Computed values

Crystal & Case & Functional & Remark & Total electron-impact ionization cross section at 100 eV [Å²] & Total electron-impact ionization cross section at 200 eV [Å²] & Total electron-impact ionization cross section at 500 eV [Å²] & Total electron-impact ionization cross section at 1000 eV [Å²] \\
\hline
gaseous TiCl4(CO) & name: carbonyltetrachlorotitanium & binary-encounter-Bethe (BEB) theory on G0W0 levels//ωB97X-D3(BJ) & not checked against measurements & 19.0 & 15.0 & 8.79 & 5.33 \\
gaseous B(CH2tBu)Cl2 & name: dichloro(neopentyl)borane & binary-encounter-Bethe (BEB) theory on G0W0 levels//ωB97X-D3(BJ) & not checked against measurements & 22.1 & 17.2 & 9.94 & 5.98 \\
gaseous GeMe2Br2 & name: dibromodimethylgermane & binary-encounter-Bethe (BEB) theory on G0W0 levels//ωB97X-D3(BJ) & not checked against measurements & 17.2 & 12.9 & 7.27 & 4.32 \\
gaseous SiCl2BrI & name: bromodichloroiodosilane & binary-encounter-Bethe (BEB) theory on G0W0 levels//ωB97X-D3(BJ) & not checked against measurements & 17.4 & 13.0 & 7.26 & 4.31 \\
gaseous Ta(vinyl)F4 & name: tetrafluoro(vinyl)tantalum & binary-encounter-Bethe (BEB) theory on G0W0 levels//ωB97X-D3(BJ) & not checked against measurements & 13.3 & 11.6 & 7.42 & 4.66 \\
gaseous AsCl2(NHMe) & name: dichloro(methylamino)arsine & binary-encounter-Bethe (BEB) theory on G0W0 levels//ωB97X-D3(BJ) & not checked against measurements & 15.5 & 12.0 & 6.86 & 4.11 \\
gaseous VO2(OH) & name: hydroxodioxovanadium & binary-encounter-Bethe (BEB) theory on G0W0 levels//ωB97X-D3(BJ) & not checked against measurements & 8.59 & 7.51 & 4.78 & 3.00 \\
gaseous AlH2Cl & name: chlorodihydridoaluminium & binary-encounter-Bethe (BEB) theory on G0W0 levels//ωB97X-D3(BJ) & not checked against measurements & 6.80 & 5.05 & 2.81 & 1.66 \\
gaseous NHiPr & name: isopropylaminyl radical & binary-encounter-Bethe (BEB) theory on G0W0 levels//ωB97X-D3(BJ) & not checked against measurements & 10.7 & 8.53 & 5.01 & 3.03 \\
gaseous SiMe3(nPr) & name: trimethyl(propyl)silane & binary-encounter-Bethe (BEB) theory on G0W0 levels//ωB97X-D3(BJ) & not checked against measurements & 21.4 & 16.6 & 9.52 & 5.72 \\
gaseous ZrF4(thf) & name: tetrafluoro(tetrahydrofuran)zirconium & binary-encounter-Bethe (BEB) theory on G0W0 levels//ωB97X-D3(BJ) & not checked against measurements & 20.1 & 17.3 & 10.9 & 6.81 \\
gaseous YCl3(PMe3) & name: trichloro(trimethylphosphine)yttrium & binary-encounter-Bethe (BEB) theory on Hartree-Fock orbitals with an ωB97M-V threshold & not checked against measurements & 23.8 & 18.5 & 10.7 & 6.41 \\